Relaxed structures from a DFT study of these cases:
- a Ga vacancy with added H near the interface of Al2O3 on As-terminated In0.5Ga0.5As(001)
- a Ga vacancy near the interface of Al2O3 on As-terminated In0.5Ga0.5As(001)

They can include metastable forms and reference structures, such as a clean host or a free molecule. Learned potentials proposed many of the starting structures, and made any amorphous part.

A periodic cell (Al58As56Ga23H5In24O81), relaxed in r2SCAN:
247
Lattice="11.849 0 0 0 11.7451 0 -0.5169 -0.4714 31.2563" pbc="T T T"
As 0.947 0.74 0.229
As 7.95 2.071 0.232
As 4.147 4.712 0.199
As 8.136 7.743 0.258
As 10.675 4.85 0.404
H 5.256 5.738 0.378
As 0.698 6.516 0.491
As 3.493 9.367 0.638
As 9.623 9.705 0.631
In 5.821 8.728 1.55
In -0.019 2.768 1.562
Ga 2.675 11.483 1.609
Ga 8.544 0.012 1.737
In 5.744 2.954 1.678
Ga 2.649 5.723 1.902
Ga 9.031 5.949 1.864
In 11.719 8.625 1.878
As 4.134 1.319 3.012
As 10.109 1.395 3.101
As 7.413 4.427 3.109
As 4.217 7.199 3.177
As 7.282 10.181 3.206
As 1.448 4.123 3.297
As 1.422 10.143 3.304
As 10.169 7.299 3.513
In 5.689 -0.067 4.636
Ga 8.722 2.841 4.574
Ga 2.884 2.738 4.682
In 5.758 5.735 4.7
Ga 2.84 8.648 4.672
In 11.618 11.638 4.667
In 11.754 5.657 4.777
Ga 8.685 8.765 4.768
As 1.453 1.307 6.126
As 7.361 1.37 6.075
As 4.168 10.155 6.13
As 4.207 4.222 6.166
As 10.061 4.235 6.153
As 1.488 7.198 6.167
As 7.337 7.239 6.172
As 10.07 10.198 6.203
Ga 8.703 -0.075 7.617
In 5.809 2.785 7.647
In 11.71 2.792 7.606
Ga 2.833 5.725 7.617
Ga 8.736 5.76 7.62
In 5.759 8.713 7.647
In 11.697 8.671 7.621
Ga 2.802 11.59 7.611
As 4.192 1.296 9.07
As 10.095 1.345 9.075
As 1.448 4.276 9.06
As 7.38 4.3 9.09
As 4.182 7.198 9.067
As 10.105 7.215 9.119
As 1.431 10.151 9.093
As 7.373 10.188 9.091
Ga 2.878 2.842 10.515
Ga 8.771 2.846 10.54
Ga 2.809 8.645 10.546
In -0.162 -0.118 10.573
In 5.795 -0.114 10.61
In 5.703 5.686 10.596
In -0.079 5.761 10.611
Ga 8.708 8.7 10.584
As 1.431 1.42 11.965
As 7.386 1.438 12.02
As 4.027 4.345 12.05
As 10.126 4.263 12.04
As 7.289 7.234 12.006
As 4.212 10.087 11.983
As 10.107 10.159 12.045
As 1.539 7.197 12.078
Ga 2.797 -0.141 13.296
Ga 8.656 5.73 13.397
Ga 8.755 -0.018 13.517
In 5.726 2.913 13.507
In -0.126 8.642 13.539
In -0.158 2.784 13.57
In 5.666 8.582 13.633
H 2.164 4.936 14.747
As 3.763 7.065 14.717
As 4.136 1.266 14.784
As 1.451 10.271 14.831
As 9.985 7.143 14.87
As 7.398 10.233 14.859
As 7.276 4.451 15.022
As 10.124 1.354 15.142
As 1.2 4.01 15.47
Ga 2.928 8.83 16.217
In 5.644 -0.207 16.335
Ga 8.764 8.772 16.313
Ga 8.654 2.951 16.442
In 5.373 5.796 16.436
Ga 2.804 2.376 16.543
In -0.103 -0.241 16.63
In 11.463 5.833 16.595
As 0.779 8.011 17.505
As 6.544 7.968 17.493
H 8.41 0.353 17.718
As 7.296 1.385 17.749
As 4.548 3.563 17.752
As 2.132 0.438 17.859
As 10.624 9.455 17.929
As 4.675 9.632 17.869
As 9.933 4.503 18.271
H 1.081 7.717 18.963
Al 2.991 3.968 19.438
O 9.587 -0.237 19.733
O 1.384 4.671 19.749
O 6.852 5.898 19.822
Al -0.189 3.752 19.859
Al 6.894 7.841 19.893
O -0.014 1.963 19.953
Al 8.604 5.708 19.978
Al 1.563 1.056 20.103
Al 7.448 1.75 20.178
O 6.928 9.61 20.178
O 4.493 0.369 20.318
O 8.751 7.483 20.398
Al 10.386 1.054 20.491
O 9.117 2.335 20.518
Al 8.312 10.671 20.504
O 3.797 5.173 20.566
Al 5.595 10.818 20.58
O 2.727 2.513 20.655
O 6.087 2.805 20.705
Al 4.486 1.98 20.761
O 7.101 0.169 20.92
Al 5.452 5.753 20.876
Al 2.106 5.851 21.038
O 5.43 7.52 21.078
O 1.124 -0.096 21.321
O 2.61 7.528 21.404
O 11.13 3.864 21.588
O 8.722 4.959 21.606
O 0.362 6.397 21.597
Al 9.828 8.249 21.651
O -0.322 8.901 21.845
O 9.113 9.877 21.871
Al 9.321 3.324 22.014
Al 4.123 8.325 22.001
O 4.716 10.041 21.997
O 10.48 0.744 22.274
O 6.223 5.138 22.406
Al 1.061 7.857 22.39
Al 0.638 10.406 22.381
O 4.402 2.668 22.496
Al 6.169 3.337 22.458
O 1.967 4.773 22.499
O 7.782 2.554 22.644
Al 0.166 4.994 22.625
Al 2.697 3.207 22.728
Al 7.911 5.906 22.918
O 9.278 7.166 22.983
O 1.919 9.399 23.037
Al 9.724 10.859 23.207
Al 11.401 1.845 23.33
O 1.227 2.428 23.301
Al 4.784 10.98 23.56
O 5.879 0.749 23.739
O 10.088 2.999 23.673
O 4.09 7.719 23.708
O 11.394 10.732 23.821
O 8.459 0.024 24.005
Al 7.461 1.481 24.01
O 3.522 0.517 24.105
O 1.221 7.295 24.089
O 7.082 7.066 24.222
O 6.105 3.153 24.31
O 11.43 5.171 24.314
Al 4.623 1.943 24.424
O 8.302 4.858 24.381
O 6.123 10.007 24.356
O 9.048 9.439 24.523
O 3.211 3.299 24.608
Al 8.804 7.718 24.619
Al 2.573 8.565 24.558
Al 5.385 7.185 24.772
O 3.757 9.969 24.84
Al 9.945 4.295 24.895
Al 7.704 10.445 24.949
O -0.043 1.4 25.011
Al 6.67 4.628 25.103
Al 1.516 2.392 25.2
O 5.108 5.481 25.261
Al 0.812 6.071 25.317
Al -0.141 -0.288 25.398
Al 3.011 -0.298 25.66
O 7.89 1.662 25.803
Al 3.596 4.612 25.798
O 2.474 5.899 25.934
O 1.347 10.737 25.933
O 9.566 6.962 25.955
Al 5.308 9.847 25.977
O 0.972 3.69 26.23
O 2.448 1.301 26.274
O 4.932 1.967 26.253
O 5.321 8.088 26.305
O 2.233 8.434 26.319
O 9.852 3.453 26.443
O 10.309 0.03 26.48
Al 9.522 1.661 26.592
O 7.1 10.252 26.587
O 6.813 4.089 26.749
Al 6.547 2.325 26.757
O 0.296 6.698 26.903
O 4.406 11.109 26.869
Al 10.587 7.539 27.237
O 11.144 9.239 27.261
Al 1.137 9.549 27.34
O 3.507 3.85 27.442
Al 3.495 2.03 27.526
Al 2.145 6.975 27.47
Al 1.099 3.652 27.969
Al 5.207 7.613 28.038
Al 10.619 10.811 27.986
O 3.835 6.52 28.242
Al 9.689 3.701 28.294
Al 6.755 4.84 28.344
Al 7.683 10.011 28.25
O 9.375 1.925 28.365
O 6.893 2.014 28.422
O 6.59 6.576 28.422
O 8.401 8.459 28.366
O 0.458 11.121 28.375
O 1.846 2.125 28.608
Al 4.746 11.211 28.635
O 11.349 4.097 28.677
O 1.683 5.284 28.695
O 1.771 8.436 28.661
O 9.043 11.106 28.716
O 8.463 4.904 28.76
O 10.341 6.751 28.832
O 4.702 9.151 28.773
O 4.447 1.331 28.894
Al 3.616 4.884 28.966
O 6.54 11.167 29.005
Al 8.44 6.853 29.09
Al 7.996 0.799 29.198
O 5.421 4.09 29.207
O 2.97 11.028 29.174
Al 1.55 0.453 29.341
Al -0.087 5.725 29.345
Al 3.06 9.266 29.579
Al 5.663 2.347 29.694
H 9.529 9.429 30.457

A periodic cell (Al58As56Ga23H5In24O81, charge -2), relaxed in r2SCAN:
247
Lattice="11.849 0 0 0 11.7451 0 -0.5169 -0.4714 31.2563" pbc="T T T"
As 0.948 0.754 0.219
As 7.942 2.082 0.222
As 4.139 4.702 0.186
As 8.125 7.745 0.246
As 10.663 4.838 0.389
H 5.249 5.724 0.375
As 0.683 6.514 0.492
As 3.48 9.364 0.627
As 9.613 9.704 0.63
In 11.815 2.765 1.576
In 5.794 8.72 1.574
Ga 2.66 11.476 1.612
Ga 8.535 0.01 1.747
In 5.733 2.942 1.7
Ga 2.638 5.716 1.9
Ga 9.016 5.941 1.852
In 11.697 8.617 1.901
As 4.119 1.304 3.019
As 10.098 1.388 3.108
As 7.404 4.425 3.113
As 4.196 7.183 3.186
As 7.269 10.179 3.206
As 1.436 4.125 3.299
As 1.407 10.141 3.31
As 10.144 7.279 3.516
Ga 8.711 2.834 4.593
Ga 2.869 2.737 4.693
In 5.733 5.72 4.716
Ga 2.819 8.638 4.691
In 11.605 11.631 4.693
In 5.674 11.664 4.662
In 11.739 5.651 4.803
Ga 8.663 8.751 4.783
As 1.439 1.317 6.13
As 7.345 1.366 6.085
As 4.147 10.14 6.144
As 4.191 4.204 6.182
As 10.047 4.225 6.17
As 1.471 7.191 6.187
As 7.3 7.233 6.177
As 10.052 10.182 6.208
Ga 8.686 -0.088 7.629
In 11.714 2.802 7.649
Ga 2.817 5.709 7.648
Ga 8.694 5.749 7.628
Ga 2.781 11.593 7.619
In 5.794 2.768 7.681
In 5.716 8.683 7.691
In 11.672 8.662 7.654
As 4.171 1.277 9.093
As 10.083 1.336 9.08
As 1.446 4.276 9.112
As 7.35 4.301 9.117
As 4.14 7.176 9.116
As 10.059 7.188 9.106
As 1.423 10.157 9.083
As 7.346 10.177 9.099
Ga 8.755 2.831 10.546
In -0.173 -0.13 10.576
In 5.767 -0.147 10.641
Ga 2.918 2.848 10.57
In -0.101 5.825 10.625
Ga 2.683 8.604 10.579
Ga 8.689 8.686 10.581
In 5.65 5.641 10.652
As 1.445 1.39 11.977
As 7.393 1.402 12.034
As 10.127 4.251 12.037
As 7.278 7.206 12.015
As 4.173 10.035 11.997
As 10.093 10.145 12.046
As 1.573 7.094 12.122
As 4 4.333 12.169
Ga 2.797 -0.173 13.334
Ga 8.66 5.709 13.412
In -0.09 8.601 13.404
Ga 8.758 -0.06 13.478
In 5.735 2.883 13.453
In -0.142 2.772 13.56
In 5.637 8.524 13.651
As 4.161 1.243 14.805
H 2.196 4.9 14.786
As 3.792 6.973 14.821
As 10.013 7.145 14.84
As 1.441 10.214 14.838
As 7.404 10.194 14.847
As 7.287 4.406 15.033
As 10.144 1.315 15.121
As 1.221 3.97 15.494
Ga 2.935 8.79 16.237
In 5.668 -0.246 16.323
Ga 8.795 8.749 16.297
Ga 8.678 2.907 16.39
In 5.444 5.777 16.472
Ga 2.823 2.321 16.572
In 11.471 5.82 16.561
In -0.088 11.466 16.611
As 0.781 7.981 17.525
As 6.596 7.963 17.524
H 8.452 0.314 17.712
As 7.341 1.347 17.726
As 4.573 3.479 17.838
As 2.125 0.401 17.889
As 10.631 9.432 17.933
As 4.717 9.622 17.908
As 9.94 4.503 18.27
H 1.058 7.662 18.985
Al 2.978 3.982 19.435
O 9.601 -0.243 19.758
O 1.38 4.689 19.754
O 6.872 5.897 19.847
Al -0.193 3.761 19.853
Al 6.915 7.843 19.907
O -0.007 1.971 19.966
Al 8.626 5.706 19.975
Al 1.571 1.06 20.115
Al 7.476 1.743 20.138
O 6.943 9.601 20.223
O 4.499 0.409 20.33
O 8.769 7.48 20.417
Al 10.401 1.054 20.495
O 9.133 2.332 20.527
Al 8.313 10.674 20.519
Al 5.578 10.822 20.523
Al 4.52 2.055 20.639
O 3.799 5.189 20.566
O 2.705 2.536 20.695
O 6.155 2.829 20.689
O 7.101 0.177 20.897
Al 5.463 5.754 20.881
Al 2.11 5.866 21.037
O 5.441 7.517 21.093
O 1.123 -0.077 21.349
O 2.614 7.543 21.409
O 11.143 3.862 21.596
O 8.743 4.961 21.613
O 0.367 6.406 21.608
Al 9.838 8.258 21.656
O -0.314 8.91 21.854
O 9.123 9.884 21.889
Al 9.332 3.325 22.016
Al 4.135 8.336 21.991
O 4.708 10.054 21.975
O 10.488 0.748 22.285
Al 6.191 3.334 22.442
O 6.239 5.141 22.416
Al 1.068 7.865 22.395
Al 0.64 10.412 22.391
O 4.435 2.693 22.452
O 1.981 4.779 22.493
Al 2.71 3.191 22.639
Al 0.183 4.993 22.624
O 7.805 2.563 22.665
Al 7.927 5.912 22.911
O 9.292 7.173 22.993
O 1.919 9.408 23.046
Al 9.736 10.883 23.206
Al 11.421 1.86 23.319
O 1.244 2.444 23.282
Al 4.79 10.997 23.532
O 5.887 0.756 23.744
O 10.105 3.004 23.679
O 4.098 7.733 23.704
O 11.398 10.736 23.834
O 8.464 0.03 24.011
Al 7.466 1.489 24.016
O 3.526 0.533 24.087
O 1.235 7.3 24.091
O 7.092 7.072 24.224
O 6.114 3.159 24.306
O 11.44 5.179 24.311
O 6.125 10.011 24.337
Al 4.629 1.963 24.399
O 8.315 4.869 24.382
O 9.053 9.441 24.539
O 3.228 3.305 24.587
Al 8.812 7.721 24.624
Al 2.584 8.575 24.554
Al 5.393 7.196 24.764
O 3.763 9.986 24.827
Al 9.956 4.302 24.893
Al 7.704 10.444 24.936
O -0.012 1.415 24.997
Al 6.676 4.638 25.085
Al 1.546 2.415 25.169
O 5.116 5.492 25.252
Al 0.828 6.067 25.313
Al -0.124 -0.265 25.396
Al 3.021 -0.278 25.644
O 7.897 1.673 25.807
Al 3.605 4.617 25.779
O 2.493 5.913 25.93
O 1.36 10.753 25.931
O 9.573 6.967 25.96
Al 5.308 9.861 25.959
O 4.936 1.98 26.241
O 0.993 3.713 26.206
O 2.458 1.319 26.26
O 5.322 8.103 26.296
O 2.246 8.45 26.316
O 9.863 3.464 26.444
O 10.327 0.056 26.479
Al 9.524 1.677 26.597
O 7.096 10.263 26.574
Al 6.548 2.341 26.749
O 6.819 4.104 26.736
O 0.31 6.71 26.891
O 4.411 11.124 26.857
Al 10.603 7.548 27.232
O 11.153 9.251 27.256
Al 1.148 9.565 27.334
O 3.511 3.864 27.431
Al 3.503 2.043 27.513
Al 2.154 6.988 27.464
Al 1.112 3.67 27.949
Al 5.21 7.629 28.029
Al 10.626 10.825 27.98
O 3.841 6.535 28.239
Al 7.685 10.026 28.237
Al 9.697 3.715 28.3
Al 6.761 4.857 28.329
O 9.379 1.941 28.368
O 6.894 2.03 28.414
O 6.595 6.592 28.403
O 8.404 8.474 28.357
O 0.465 11.134 28.367
O 1.849 2.139 28.592
Al 4.749 11.226 28.623
O 11.362 4.111 28.66
O 8.468 4.922 28.746
O 1.69 5.3 28.684
O 1.778 8.45 28.653
O 9.044 11.122 28.698
O 10.352 6.764 28.826
O 4.705 9.167 28.763
O 4.452 1.347 28.882
Al 3.624 4.896 28.961
O 6.542 11.179 28.992
Al 8.446 6.871 29.089
Al 7.995 0.814 29.198
O 5.428 4.108 29.194
O 2.974 11.043 29.162
Al 1.554 0.469 29.338
Al -0.081 5.732 29.351
Al 3.065 9.282 29.578
Al 5.666 2.365 29.694
H 9.536 9.429 30.46

A periodic cell (Al58As56Ga23H5In24O81, charge -1, net moment 1 μB), relaxed in r2SCAN:
247
Lattice="11.849 0 0 0 11.7451 0 -0.5169 -0.4714 31.2563" pbc="T T T"
As 0.944 0.746 0.224
As 7.943 2.072 0.23
As 4.14 4.703 0.195
As 8.125 7.741 0.253
As 10.66 4.836 0.397
H 5.249 5.728 0.381
As 0.68 6.508 0.49
As 3.479 9.361 0.634
As 9.61 9.701 0.635
In 11.816 2.762 1.573
In 5.798 8.72 1.568
Ga 2.661 11.476 1.611
Ga 8.533 0.008 1.746
In 5.732 2.943 1.692
Ga 2.633 5.718 1.897
Ga 9.016 5.939 1.859
In 11.7 8.614 1.892
As 4.12 1.309 3.02
As 10.095 1.387 3.11
As 7.4 4.42 3.116
As 4.193 7.185 3.185
As 7.267 10.177 3.209
As 1.432 4.127 3.299
As 1.406 10.137 3.308
As 10.147 7.284 3.516
Ga 8.707 2.832 4.589
Ga 2.869 2.744 4.683
In 5.725 5.716 4.707
Ga 2.82 8.641 4.684
In 11.599 11.625 4.681
In 5.674 11.668 4.654
In 11.733 5.648 4.794
Ga 8.664 8.753 4.775
As 1.435 1.318 6.113
As 7.341 1.365 6.09
As 4.147 10.145 6.142
As 4.187 4.206 6.189
As 10.039 4.227 6.171
As 1.464 7.194 6.181
As 7.297 7.231 6.164
As 10.048 10.183 6.211
Ga 8.684 -0.086 7.627
In 11.702 2.786 7.625
Ga 2.805 5.718 7.632
Ga 8.677 5.751 7.614
In 11.668 8.66 7.641
Ga 2.784 11.614 7.594
In 5.791 2.768 7.681
In 5.732 8.694 7.67
As 4.171 1.272 9.097
As 10.081 1.334 9.084
As 1.46 4.244 9.091
As 7.35 4.3 9.121
As 4.164 7.169 9.097
As 10.037 7.196 9.098
As 1.409 10.194 9.057
As 7.35 10.175 9.106
Ga 8.746 2.821 10.547
In 11.628 5.662 10.524
Ga 2.808 8.727 10.459
In 5.777 -0.142 10.641
In 11.67 -0.115 10.593
Ga 2.911 2.823 10.579
Ga 8.676 8.689 10.602
In 5.653 5.634 10.658
As 1.234 7.405 11.814
As 1.422 1.406 11.996
As 7.367 1.425 12.04
As 7.26 7.207 12.03
As 4.183 10.05 12.026
As 10.104 4.21 12.088
As 10.065 10.176 12.061
As 3.976 4.338 12.159
H 2.155 6.56 12.655
Ga 2.783 -0.148 13.332
Ga 8.643 5.715 13.418
Ga 8.734 -0.018 13.498
In 5.718 2.906 13.47
In -0.069 2.84 13.647
In -0.213 8.706 13.581
In 5.607 8.493 13.686
As 4.164 1.248 14.8
As 7.383 10.203 14.845
As 3.715 6.935 14.866
As 9.983 7.111 14.9
As 1.465 10.241 14.878
As 7.275 4.422 15.045
As 10.142 1.363 15.126
As 1.43 4.207 15.334
In 5.658 -0.233 16.34
Ga 2.904 8.771 16.294
Ga 8.764 8.766 16.314
Ga 8.679 2.94 16.426
Ga 2.835 2.486 16.466
In 5.41 5.768 16.49
In -0.126 -0.249 16.61
In 11.538 5.782 16.554
As 0.743 7.994 17.548
As 6.565 7.963 17.522
H 8.452 0.326 17.711
As 7.338 1.356 17.734
As 2.068 0.585 17.821
As 4.6 3.498 17.819
As 10.608 9.464 17.936
As 4.705 9.62 17.915
As 9.958 4.502 18.265
H 1.022 7.697 19.011
Al 2.994 3.968 19.433
O 9.589 -0.239 19.758
O 1.392 4.674 19.752
O 6.874 5.894 19.839
Al -0.183 3.752 19.858
Al 6.913 7.836 19.91
O -0.005 1.962 19.979
Al 8.629 5.704 19.977
Al 1.576 1.065 20.124
Al 7.47 1.739 20.153
O 6.94 9.598 20.211
O 4.483 0.384 20.316
O 8.77 7.479 20.408
Al 10.396 1.051 20.501
O 9.129 2.332 20.528
Al 8.31 10.67 20.524
Al 5.579 10.812 20.541
O 3.807 5.174 20.566
Al 4.512 2.013 20.701
O 2.721 2.522 20.69
O 6.132 2.809 20.7
O 7.092 0.169 20.907
Al 5.467 5.746 20.88
Al 2.117 5.852 21.039
O 5.444 7.51 21.092
O 1.14 -0.106 21.321
O 2.62 7.529 21.408
O 11.142 3.864 21.594
O 8.741 4.958 21.612
O 0.373 6.396 21.604
Al 9.838 8.251 21.658
O -0.312 8.9 21.851
O 9.123 9.877 21.887
Al 9.333 3.323 22.019
Al 4.136 8.325 21.999
O 4.714 10.044 21.985
O 10.496 0.739 22.285
O 6.239 5.132 22.413
Al 1.072 7.855 22.394
Al 0.646 10.403 22.386
O 4.429 2.672 22.475
Al 6.189 3.328 22.453
O 1.982 4.77 22.498
Al 0.183 4.989 22.627
O 7.803 2.554 22.662
Al 2.711 3.191 22.68
Al 7.925 5.904 22.917
O 9.288 7.166 22.991
O 1.925 9.398 23.043
Al 9.738 10.866 23.213
Al 11.417 1.85 23.329
O 1.242 2.429 23.29
Al 4.793 10.983 23.546
O 5.891 0.746 23.749
O 10.104 2.999 23.679
O 4.1 7.722 23.709
O 11.406 10.729 23.831
O 8.469 0.022 24.012
Al 7.471 1.481 24.019
O 3.53 0.52 24.097
O 1.234 7.293 24.092
O 7.092 7.062 24.228
O 6.116 3.151 24.312
O 11.441 5.171 24.315
O 6.13 10.001 24.346
Al 4.633 1.948 24.414
O 8.315 4.859 24.384
O 9.057 9.435 24.537
O 3.226 3.297 24.597
Al 8.813 7.715 24.625
Al 2.584 8.564 24.558
Al 5.393 7.186 24.772
O 3.766 9.974 24.835
Al 9.957 4.296 24.898
Al 7.709 10.439 24.944
O -0.019 1.404 25.007
Al 6.679 4.63 25.096
Al 1.54 2.4 25.185
O 5.116 5.481 25.258
Al 0.826 6.064 25.318
Al -0.125 -0.279 25.4
Al 3.022 -0.292 25.653
O 7.9 1.664 25.81
Al 3.606 4.61 25.79
O 2.49 5.903 25.934
O 1.361 10.742 25.936
O 9.576 6.958 25.959
Al 5.313 9.85 25.969
O 4.939 1.97 26.25
O 0.99 3.699 26.218
O 2.459 1.307 26.268
O 5.325 8.092 26.304
O 2.246 8.438 26.319
O 9.863 3.455 26.448
O 10.325 0.042 26.482
Al 9.528 1.666 26.6
O 7.102 10.254 26.581
O 6.821 4.094 26.745
Al 6.553 2.33 26.755
O 0.309 6.7 26.9
O 4.414 11.112 26.865
Al 10.6 7.54 27.236
O 11.153 9.242 27.26
Al 1.147 9.554 27.339
O 3.514 3.853 27.439
Al 3.503 2.033 27.522
Al 2.155 6.979 27.468
Al 1.111 3.658 27.96
Al 5.212 7.618 28.037
Al 10.627 10.815 27.986
O 3.842 6.525 28.245
Al 7.689 10.016 28.244
Al 9.697 3.705 28.301
Al 6.761 4.846 28.339
O 9.381 1.93 28.371
O 6.898 2.02 28.421
O 6.596 6.581 28.414
O 8.408 8.463 28.361
O 0.466 11.123 28.374
O 1.852 2.129 28.601
Al 4.751 11.215 28.631
O 11.36 4.101 28.671
O 1.691 5.288 28.692
O 1.779 8.44 28.659
O 9.048 11.111 28.708
O 8.469 4.911 28.755
O 10.35 6.754 28.829
O 4.707 9.157 28.772
O 4.454 1.336 28.89
Al 3.623 4.886 28.966
O 6.546 11.169 29
Al 8.447 6.859 29.091
Al 7.999 0.803 29.201
O 5.428 4.096 29.205
O 2.976 11.034 29.171
Al 1.555 0.458 29.342
Al -0.079 5.726 29.346
Al 3.065 9.272 29.582
Al 5.669 2.353 29.696
H 9.527 9.427 30.463

A periodic cell (Al58As56Ga23H5In24O81), relaxed in r2SCAN:
247
Lattice="11.849 0 0 0 11.7451 0 -0.5169 -0.4714 31.2563" pbc="T T T"
As 0.932 0.762 0.233
As 7.948 2.082 0.23
As 4.164 4.758 0.227
As 8.136 7.781 0.259
As 10.708 4.921 0.416
H 5.28 5.78 0.375
As 0.73 6.59 0.512
As 3.48 9.393 0.646
As 9.626 9.74 0.635
In -0.005 2.815 1.558
In 5.813 8.771 1.558
Ga 2.675 11.52 1.606
In 5.755 2.992 1.7
Ga 8.552 0.05 1.752
Ga 2.669 5.79 1.923
Ga 9.042 6.002 1.868
In 11.723 8.685 1.906
As 4.137 1.356 3.015
As 10.119 1.447 3.102
As 7.434 4.472 3.113
As 4.226 7.262 3.206
As 7.28 10.224 3.205
As 1.462 4.177 3.292
As 1.434 10.202 3.324
As 10.175 7.344 3.524
In 5.695 -0.021 4.645
Ga 8.739 2.892 4.585
In 11.629 -0.042 4.679
Ga 2.892 2.795 4.676
In 5.764 5.779 4.697
Ga 2.854 8.724 4.706
In -0.07 5.711 4.781
Ga 8.686 8.816 4.766
As 1.462 1.389 6.131
As 7.361 1.425 6.079
As 4.219 4.262 6.164
As 10.087 4.29 6.159
As 1.515 7.249 6.178
As 7.32 7.298 6.159
As 4.166 10.252 6.181
As 10.07 10.254 6.19
Ga 8.704 -0.023 7.601
In -0.111 2.859 7.635
Ga 2.871 5.771 7.618
Ga 8.73 5.822 7.572
In 11.718 8.745 7.59
Ga 2.799 -0.021 7.66
In 5.801 2.823 7.656
In 5.747 8.76 7.657
As 10.088 7.286 9.03
As 10.107 1.389 9.064
As 7.408 4.331 9.056
As 1.456 4.382 9.098
As 4.171 7.248 9.097
As 1.439 10.235 9.07
As 7.355 10.262 9.084
As 4.162 1.463 9.194
Ga 8.772 2.864 10.513
In 5.843 5.814 10.523
In -0.152 5.887 10.548
Ga 2.685 8.665 10.53
Ga 8.777 8.8 10.499
In 5.736 -0.096 10.611
In -0.14 -0.047 10.557
Ga 2.81 3.028 10.669
As 7.46 7.28 11.937
As 7.386 1.423 11.986
As 1.457 1.46 12.027
As 10.155 4.272 11.986
As 1.537 7.132 12.033
As 4.156 10.059 11.966
As 10.148 10.206 12.036
As 4.36 4.507 12.252
Ga 2.807 -0.158 13.324
Ga 8.693 -0.085 13.423
Ga 8.723 5.707 13.364
In 5.622 8.396 13.445
In -0.112 8.571 13.386
In -0.192 2.804 13.566
In 5.911 2.866 13.59
As 3.859 6.35 14.004
As 4.191 1.231 14.773
H 2.156 4.833 14.807
As 10.02 7.141 14.839
As 7.307 10.124 14.754
As 1.388 10.232 14.796
As 10.012 1.367 15.04
As 7.403 4.463 15.073
As 1.156 3.938 15.54
In 5.282 5.691 16.199
Ga 8.658 8.689 16.224
In 5.728 -0.227 16.3
In 11.477 11.442 16.42
Ga 2.84 2.291 16.499
Ga 8.709 2.955 16.467
In 11.491 5.88 16.597
Ga 2.51 9.836 16.958
As 6.412 7.853 17.44
H 8.462 0.345 17.724
As 7.343 1.373 17.741
As 4.54 3.521 17.715
As 0.623 8.155 17.67
As 1.836 0.388 17.777
As 10.385 9.494 17.884
As 4.768 9.679 17.963
As 9.985 4.506 18.286
H 0.75 7.849 19.152
Al 3.005 3.941 19.407
O 1.401 4.652 19.75
O 9.583 -0.227 19.763
O 6.872 5.852 19.808
O 0.009 1.938 19.94
Al -0.162 3.731 19.877
Al 6.896 7.787 19.858
Al 8.624 5.669 19.984
Al 1.576 1.001 20.098
O 6.955 9.549 20.142
Al 7.447 1.706 20.179
O 4.453 0.309 20.322
O 8.762 7.446 20.38
Al 10.396 1.056 20.502
O 9.112 2.325 20.524
O 2.737 2.43 20.474
Al 8.314 10.633 20.487
Al 5.575 10.751 20.515
O 3.808 5.131 20.553
O 6.066 2.74 20.709
Al 4.456 1.925 20.756
O 7.077 0.114 20.882
Al 5.464 5.71 20.856
Al 2.122 5.816 21.033
O 5.438 7.476 21.058
O 1.132 -0.136 21.317
O 2.62 7.496 21.395
O 11.151 3.818 21.61
O 8.735 4.934 21.618
O 0.369 6.364 21.59
Al 9.822 8.22 21.645
O -0.322 8.868 21.831
O 9.115 9.851 21.864
Al 9.315 3.297 22.029
Al 4.14 8.283 21.993
O 4.73 9.995 21.983
O 10.497 0.746 22.282
O 6.221 5.099 22.391
Al 1.068 7.83 22.377
Al 0.633 10.373 22.38
O 4.347 2.655 22.474
Al 6.146 3.297 22.452
O 1.977 4.765 22.514
O 7.772 2.531 22.646
Al 0.168 4.977 22.635
Al 2.716 3.248 22.886
Al 7.901 5.879 22.918
O 9.272 7.14 22.978
O 1.917 9.371 23.029
Al 9.72 10.834 23.201
Al 11.403 1.851 23.343
O 1.238 2.426 23.348
Al 4.784 10.951 23.542
O 5.875 0.734 23.721
O 10.078 2.989 23.692
O 4.093 7.689 23.704
O 11.387 10.7 23.814
O 8.457 -0.001 23.999
Al 7.461 1.455 24.009
O 3.526 0.493 24.116
O 1.223 7.273 24.077
O 7.076 7.049 24.21
O 6.076 3.134 24.302
O 11.43 5.153 24.322
O 8.285 4.837 24.387
O 6.123 9.994 24.354
Al 4.631 1.904 24.455
O 9.046 9.413 24.518
Al 8.801 7.692 24.615
Al 2.573 8.542 24.554
O 3.23 3.289 24.662
Al 5.386 7.167 24.775
O 3.757 9.942 24.832
Al 9.934 4.292 24.91
Al 7.706 10.421 24.949
O -0.059 1.367 25.017
Al 6.658 4.595 25.109
Al 1.488 2.348 25.253
O 5.107 5.466 25.276
Al 0.799 6.076 25.319
Al -0.157 -0.326 25.396
Al 3.011 -0.33 25.665
O 7.885 1.644 25.798
Al 3.604 4.609 25.845
O 2.453 5.869 25.943
O 9.567 6.929 25.945
O 1.34 10.713 25.926
Al 5.31 9.827 25.975
O 2.452 1.268 26.292
O 4.935 1.935 26.271
O 0.952 3.647 26.266
O 5.321 8.07 26.307
O 2.227 8.408 26.315
O 10.294 0.002 26.477
O 9.841 3.438 26.451
Al 9.519 1.641 26.594
O 7.101 10.231 26.584
Al 6.549 2.297 26.773
O 6.803 4.062 26.757
O 0.283 6.693 26.899
O 4.406 11.081 26.87
Al 10.567 7.521 27.246
O 11.136 9.22 27.257
Al 1.13 9.526 27.338
O 3.508 3.829 27.468
Al 2.123 6.951 27.483
Al 3.489 2.008 27.551
Al 1.085 3.634 28.001
Al 5.194 7.592 28.042
Al 10.614 10.79 27.988
O 3.825 6.495 28.237
Al 7.685 9.984 28.248
Al 9.679 3.679 28.301
O 8.416 8.431 28.338
O 9.374 1.9 28.365
O 6.895 1.984 28.431
Al 6.747 4.822 28.353
O 6.58 6.559 28.431
O 0.452 11.102 28.373
O 1.846 2.107 28.622
Al 4.743 11.185 28.64
O 11.335 4.071 28.702
O 1.665 5.267 28.713
O 1.764 8.419 28.66
O 9.039 11.082 28.72
O 8.453 4.883 28.768
O 10.332 6.726 28.839
O 4.689 9.129 28.777
O 4.45 1.306 28.906
Al 3.609 4.87 28.993
O 6.539 11.133 29.007
Al 8.437 6.839 29.104
Al 7.996 0.772 29.211
O 5.419 4.064 29.218
O 2.959 11.012 29.163
Al 1.539 0.433 29.348
Al -0.117 5.695 29.396
Al 3.046 9.255 29.584
Al 5.669 2.324 29.706
H 9.547 9.458 30.464
